Calculated properties

SnF<sub>4</sub>(001) surface, reaction Sn* + F* + Zn(C2H5)2(g) → Sn(C2H5)* + ZnF(C2H5)(g) at a top Sn atom (originally bonded to 6 F), 1.65 nm² cell by r²SCAN+rVV10 (remark: not checked against measurements) => reaction energy of the ligand's uptake -1.30 eV
amorphous InGaZnO4 of low density (5.24 g/cm³), Zn atom (bonded to 4 O; 3.02 Å from the defect) at an O vacancy with one H 2.1 Å away (charge -1; as H on metal; the missing O was bonded to 2 Ga and 1 Zn; the metals nearest to the vacant site are Ga at 1.4 Å, Ga at 1.4 Å, Zn at 1.9 Å, Ga at 3.8 Å and In at 3.8 Å) by r2SCAN (remark: not checked against measurements; a learned potential made the glass; metals trap two of the electrons, and in HSE06 such forms are almost never as stable as charge +1; without the cell's charged background, about 0.2 eV higher per unit of positive charge; with the core hole its sign may differ) => initial-state Zn 1s binding-energy shift (relative to its element's mean in the defect-free film) 0.03 eV, initial-state Zn 1s binding-energy shift (relative to the same atom without the defect) -0.09 eV
adsorbate-free Pt(111) surface, ordered monolayer of the alcohol C4H10O (R-OH → RO* + ½ H2, R = butyl), 5 molecules per nm², 1 per cell by BEEF-vdW on rev-vdW-DF2 geometries (remark: not checked against measurements) => reaction energy per molecule (from the uncoated surface and the gas, negative if favourable) 0.48 eV, work function of the uncoated surface 5.92 eV
antiparallel bilayer of boron phosphide in Ab Ba stacking, sites lettered from the bottom, anions in capitals by rev-vdW-DF2 (remark: not checked against measurements) => computed band gap 0.90 eV
H interstitial near the Al<sub>2</sub>SiO<sub>5</sub>/GaN(0001) interface, 2.5 Å into the amorphous Al2SiO5 from interface 1, the Ga face, (0001), of GaN against Al2SiO5, bonded to 1 O at charge +1, bonded to 1 Al + 1 Si at charge -1 by TASK (remark: one site in one model; includes a wider rearrangement of the stack; the same calculation in HSE06 missed its lab check) => effective correlation energy U (charge 0) -4.31 eV
TiCl4 adsorbed on Al-terminated γ-TiAl(110) precovered with 6.6 C2H5 per nm², 1.37 nm² cell by rev-vdW-DF2 (remark: this method missed its lab check on clean surfaces; the surface itself rearranges; the program warned about an electronic state; an adsorbed state may be short-lived; may include a further rebuilding of the surface) => adsorption energy (negative if bound) -0.56 eV
the aqueous cleavage of the Si-N bond of Si(NH2)F2-N(SiH3)2 (a cluster model of silicon nitride) by H3PO4 with H3O⁺, 3 further explicit waters, etchant at 1 mol/L, its parts already together, associative path by r²SCAN-D4/SMD//B3LYP-D4 (remark: this method missed its lab check; the change with temperature is unreliable; probably overstates the barrier, as another protonated group would leave first; ωB97M-V's Si-N barriers are far below those from measured etch rates) => log10 of the Eyring rate per bond in s⁻¹ (80 °C, 1 mol/L of preassociated etchant) 8.3, log10 of the Eyring rate per bond in s⁻¹ (160 °C, 1 mol/L of preassociated etchant) 8.3
α-quartz SiO2 (P3221), C on Si's site next to a vacancy of O, net spin 0 μB at charge +2 and 1 μB at charge +1, in a metastable form at charge +1 by HSE06 (remark: one charge is never the lowest (negative U); an unsure charge correction) => transition level above valence band (+2/+1) 4.46 eV, transition level below conduction band (+2/+1) 3.36 eV
Pt(CH<sub>3</sub>)<sub>2</sub>(CO)<sub>2</sub> + HBr → PtH(CH<sub>3</sub>)<sub>2</sub>Br(CO)<sub>2</sub> (gas phase, oxidative addition) by transition-state theory with Eckart tunneling on ωB97M-V//ωB97X-D3(BJ) (remark: this method missed its lab check on rates; may be far slower at low pressure) => log10 of the rate constant in cm³ molecule⁻¹ s⁻¹ (100 °C, high-pressure limit) -28.7, log10 of the rate constant in cm³ molecule⁻¹ s⁻¹ (200 °C, high-pressure limit) -25.4, log10 of the rate constant in cm³ molecule⁻¹ s⁻¹ (300 °C, high-pressure limit) -23.2, log10 of the rate constant in cm³ molecule⁻¹ s⁻¹ (400 °C, high-pressure limit) -21.7
amorphous phase of In-Ga-Zn-O with 10:1:1 cation stoichiometry, In atom (bonded to 4 O; to 5 O without the defect; 3.35 Å from the defect) at interstitial H (charge +1; as a hydroxyl; nearest metals In at 2.6 Å, In at 2.6 Å, Zn at 2.7 Å, In at 2.8 Å and In at 3.3 Å) by LAK on r²SCAN geometries (remark: such values missed their lab check, which had only other elements; a learned potential made the glass) => quadrupole coupling C_Q of ¹¹⁵In 239 MHz
silicon vacancy close to the Si(001)/HfO<sub>2</sub> interface, 8.5 Å into the Si from interface 2, the lower (001) face of Si against HfO2, at a site bonded to 4 Si by TASK (remark: one site in one model; shallow levels aren't counted; a nearby site is lower; a lower state of another sort isn't counted) => stable charge with the Fermi level at the VBM of Si 0.00 e, stable charge with the Fermi level at the CBM of Si -2 e
unpassivated Si(111) surface in the 2×2 adatom–rest-atom structure, C atom (in C3H9Si; bonded to 3 H and Si; one of 3 alike) of reacted SiMe3Cl (split into C3H9Si (on Si) and Cl (on Si)), coverage 0.65 per nm² by PBEsol ΔSCF on r²SCAN+rVV10 geometries (remark: not checked against measurements; the real surface's full reconstruction is left out; other products may be lower) => core-level C 1s binding-energy shift (relative to C bonded to 3 H and Si in gaseous SiMe3Cl) -1.54 eV
dangling bond of O3≡Ge• type near the Ge(110)/GeO<sub>2</sub> interface, 2.0 Å into the amorphous GeO2 from interface 2 by HSE06 (remark: one site in one model; this method missed its lab check) => vertical level above valence band of Ge (charge -1 to 0) -0.24 eV, relaxation energy after the vertical transition (charge -1 to 0) 0.82 eV, mass-weighted displacement ΔQ between the charge states (0/-1) 3.6 amu^½ Å
Ti on S's site in free-standing monolayer 1T-HfS2 by HSE06 (remark: such values missed their lab check) => transition level above valence band (+2/+1) 1.25 eV, transition level below conduction band (+2/+1) 0.94 eV, transition level relative to the vacuum level (+2/+1) -5.81 eV, transition level above valence band (-1/-2) 2.68 eV, transition level below conduction band (-1/-2) -0.50 eV, transition level relative to the vacuum level (-1/-2) -4.38 eV
the reactant complex of the gas-phase ligand exchange In(CH3)2F + Al(CH3)3 → In(CH3)3 + Al(CH3)2F, singlet by PBE0-D3(BJ)//ωB97X-D3(BJ) (remark: not checked against measurements) => enthalpy at 298 K relative to the separated reactants -41.4 kJ/mol
stepped Ta(110) surface with a single Ag adatom at a close-packed step by r²SCAN+rVV10 (remark: this method missed its lab check on metal adatoms; the slab's magnetism may be an artefact) => adsorption energy at the step's foot, from the free atom (negative if bound) -3.703 eV
titanium (P6<sub>3</sub>/mmc), P trapped at a vacancy, vacancies in equilibrium, under 1 bar of P2, if no compound forms by RPBE on rescaled r²SCAN geometries (remark: not checked against measurements; beyond the dilute limit, so only a formal value) => log10 of the solubility in P atoms per host atom (100 °C) 25.5, log10 of the solubility in P atoms per host atom (400 °C) 12.2, log10 of the solubility in P atoms per host atom (800 °C) 6.2
hafnium carbide (Fm-3m), dissolved Pt, rich limits set by the pure elements or spontaneous vacancies, ignoring other compounds by r2SCAN (remark: this method missed its lab check) => equilibrium activation energy of diffusion by C vacancies, from its most stable site (Hf-rich) 3.88 eV, equilibrium activation energy of diffusion by C vacancies, from its most stable site (C-rich) 6.27 eV
hydroxylated bixbyite In<sub>2</sub>O<sub>3</sub>(111) surface with a bridging OH density of 3.4 nm⁻², reaction OH* + H2S → SH* + H2O (surface group's replacement), 1.78 nm² cell by transition-state theory on RPBE//r²SCAN+rVV10 (remark: not checked against measurements; a barrierless path may exist; the product isn't quite the equation's; the saddle may be that of another motion) => log10 of the rate constant of crossing the barrier in s⁻¹ (from an intermediate, 100 °C) 9.4, log10 of the rate constant of crossing the barrier in s⁻¹ (from an intermediate, 200 °C) 10.0, log10 of the rate constant of crossing the barrier in s⁻¹ (from an intermediate, 300 °C) 10.4, log10 of the rate constant of crossing the barrier in s⁻¹ (from an intermediate, 400 °C) 10.6
copper substituting for indium together with added hydrogen near the amorphous HfO<sub>2</sub>/amorphous In<sub>2</sub>O<sub>3</sub> interface, 3.2 Å into the amorphous In2O3 from interface 1 by r2SCAN (remark: one site in one model; one charge is only metastable; the glass itself may hold the carrier; includes a wider rearrangement of the stack; its depth differs with its charge; not checked against measurements) => transition level above valence band of amorphous In2O3 (+2/+1) -0.26 eV
HZO (Pc), Rh on the Hf site (Rh<sub>Hf</sub>), polar orthorhombic phase, Hf and Zr in alternate (001) planes, charge +1, spin 1, about C1 symmetry, nucleus: Zr with 7 O at 2.06 to 2.28 Å, 3.64 Å from the atom with the most spin by DD-PBE0 on HSE06 geometries (remark: hardly checked against measurements for such a metal; the isotropic part is numerically unsure by about 3 MHz; the isotropic part lacks core polarization) => isotropic ⁹¹Zr hyperfine coupling a -4.94 MHz
short-circuited Pt/o-Hf<sub>0.5</sub>Zr<sub>0.5</sub>O<sub>2</sub>/Pt heterostructure (polar Pca2_1 phase, all layers (111)-oriented), 8 cation planes thick, ordered alloy, fcc Pt strained to fit the film, abrupt single-domain model, polarization counted from cubic fluorite by r²SCAN+rVV10 (remark: the same calculation in HSE06 missed its lab check; an electrode reconstructed) => electron barrier (interface that the polarization points away from) 2.42 eV, electron barrier (interface that the polarization points toward) 2.40 eV, hole barrier (interface that the polarization points away from) 2.16 eV, hole barrier (interface that the polarization points toward) 2.19 eV
amorphous Si<sub>3</sub>N<sub>4</sub> slab bearing 4.3 NH<sub>2</sub> and 4.3 NH per square nanometer of surface, etch step (*N)2(*NH)Si(NH2) + HF(g) → (*N)2SiF(NH2)···*NH2 (HF adding across the Si-N back bond (to *NH), with a neighbouring group of the surface as the proton's relay), at the Si that starts bonded to N at 1.71, N at 1.71, N at 1.81 and N at 1.85 Å, 1.16 nm² cell by transition-state theory on RPBE//r²SCAN+rVV10 (remark: r2SCAN+rVV10 missed its lab check on barriers; a higher saddle may lie on the way; its edge-sharing tetrahedra may be unusually reactive; one patch of a glass that a learned potential made; one site of one small amorphous model; the saddle covers only a later part of the step; the surface is metastable, as it has a lower form) => log10 of the rate of crossing the barrier in s⁻¹ (from the gas at 1 Torr, per free site, 250 °C) -8.7, log10 of the rate of crossing the barrier in s⁻¹ (from the gas at 1 Torr, per free site, 600 °C) -4.3, log10 of the rate constant of crossing the barrier in s⁻¹ (from the adsorbed state, 25 °C) -14.1, log10 of the rate constant of crossing the barrier in s⁻¹ (from the adsorbed state, 250 °C) -2.3, log10 of the rate constant of crossing the barrier in s⁻¹ (from the adsorbed state, 600 °C) 4.1
the reaction Ir(cyclo[CCH2CH2CHCHCH2CH2CH])(EtCp)* → Ir(EtCp)* + cyclo[CCH2CH2CHCHCH2CH2CH]* on Ir(100) by optB88-vdW//rev-vdW-DF2 (remark: this method puts whole depositions too far uphill; an adsorbate's ring lies on the surface, and has nearly left its metal) => reaction energy (each species adsorbed separately) -0.27 eV
monoclinic HfO<sub>2</sub>(001) bearing 7.6 bridging OH per nm² (hydroxylated), reaction O-Zr(C5H5)(NMe2)2* + H2O → O-Zr(C5H5)(NMe2)(OH)* + HNMe2 (co-reactant's ligand exchange; following O-H* + ZrCp(NMe2)3 → O-Zr(C5H5)(NMe2)2* + HNMe2; the grafted Zr is bonded to two O and one OH of the surface), 1.06 nm² cell by HSE06-D3(BJ)//r²SCAN+rVV10 (remark: r2SCAN+rVV10 missed its lab check on barriers; a higher saddle may lie on the way; the barrier may be largely the molecule's release from another site; the path ends above the lowest product, and the step's own rise may be far lower) => overall barrier (largest rise from any state to a later one, desorption included) 0.81 eV
H loss from cyclo[C(O)CCH<sub>2</sub>CHCHCHCHCH]* to the surface, giving cyclo[C(O)CCH<sub>2</sub>CHCHCCHCH]* + H*, on Rh(100) by harmonic transition-state theory on rev-vdW-DF2 (remark: this method missed its lab check on barriers) => log10 of the forward rate constant in s⁻¹ (200 °C) 8.5, log10 of the forward rate constant in s⁻¹ (300 °C) 9.3, log10 of the forward rate constant in s⁻¹ (400 °C) 9.9, log10 of the backward rate constant in s⁻¹ (300 °C, per site at unit coverages) 6.6
bare (111) face of Cu<sub>2</sub>O, O atom (bonded to C, and to 2 Cu of the surface) of intact adsorbed Mo(CO)6, coverage 0.81 per nm² by r²SCAN+rVV10 (remark: another termination may be more stable; the surface is metastable, as it has a lower form; partly dissociated, with a bond stretched by over 18%; includes a rearrangement of the slab; a bond of the surface opens) => bond length O-C 1.27 Å, shortest bond length O-Cu (to the surface) 2.02 Å, longest bond length O-Cu (to the surface) 2.34 Å, height above the adsorbate-free surface's top heavy atom 0.3 Å
intermediate IM2 in the attack of HBr on AlCl2(H2O)-PH2 (a molecular model of AlP) leading to Al–P cleavage in water, 3 further explicit waters, etchant at 1 mol/L, its parts already together, a path on which the metal first binds the new group; at this point: with the bond whole and a new group other than water on the metal by B3LYP-D4/C-PCM => Al-P distance (bond to the leaving group) 2.527 Å, Al-Br distance (new bond) 2.592 Å, angle between the new bond and the bond to the leaving group 83 degrees
gaseous CH3Si(CH3)2SiCl2CH3 by ωB97X-D3(BJ) => dipole moment 2.84 D
amorphous gallium zinc oxide with an atomic Ga:Zn ratio of 5:1, Ga atom (bonded to 4 O; 3.04 Å from the defect) at an O vacancy with one H 2.2 Å away (charge -1; as H on metal; the missing O was bonded to 2 Ga and 1 Zn; the metals nearest to the vacant site are Ga at 1.6 Å, Ga at 1.7 Å, Zn at 2.4 Å, Ga at 3.0 Å and Ga at 3.1 Å) by r2SCAN (remark: such values missed their lab check; a learned potential made the glass; metals trap two of the electrons) => quadrupole coupling C_Q of ⁷¹Ga 13.7 MHz, field-gradient asymmetry η 0.41
amorphous phase of In-Ga-Zn-O with 2:1:3 cation stoichiometry, O atom (bonded to 1 In and 3 Zn; 2.61 Å from the defect) at interstitial H (charge -1; as H on metal; nearest metals In at 1.8 Å, Zn at 2.4 Å, Zn at 2.5 Å, In at 2.8 Å and Zn at 3.0 Å) by r2SCAN (remark: such values missed their lab check; a learned potential made the glass; usually not the lowest form at this charge; the sign means little, as η is near 1) => quadrupole coupling C_Q of ¹⁷O -1.65 MHz, field-gradient asymmetry η 0.96
amorphous SiO<sub>2</sub> (OH/Si = 1/6, modeled as Si<sub>36</sub>O<sub>75</sub>H<sub>6</sub>), one NO molecule, at one cell's bottleneck, in a ring of 10 Si and 10 O atoms, centred 2.34 Å from the nearest atom of the undisturbed glass, closest contact N to O 2.51 Å, at the transition state by r²SCAN+rVV10 (remark: the glass is a bond-switching model; the search can miss sites where the gas takes an electron or reacts) => Bader charge of the molecule -0.04 e, share of the free molecule's spin that stays on it 0.97, bond length in the molecule 1.166 Å, largest displacement of an atom of the glass 0.56 Å, strain energy of the glass 0.20 eV